| Crystal | Space group | System | Functional | Result | lab value |
|---|---|---|---|---|---|
| rock salt barium oxide | - | gap: G0W0, wavelength: 589, thickness: 500 | r2SCAN with independent particles and G0W0's gap | spread of the onset of absorption between polarisations 0.00 eV; absorption coefficient at 589 nm 0.00 per μm; electronic permittivity by independent particles 3.55; Abbe number 33.4 | electronic permittivity 4 (square of refractive index) |
| Fe3Sb2O10 | C2 | - | r2SCAN+U | largest atomic moment 3.99 μB; magnetisation 0.00 T; lead of parallel spins over the best other order -51 meV per magnetic atom | - |
| Sr4H2O3 | P-3m1 | without spin polarization | GGA-PBE | density 4.20 g/cm³; cohesive energy 4.18 eV/atom | - |
| CePt3Al2 intermetallic | P6/mmm | - | GGA-PBE | density 11.87 g/cm³; energy above competing phases 27 meV/atom; cohesive energy 5.68 eV/atom; states at Fermi level 1.25 per eV per atom | - |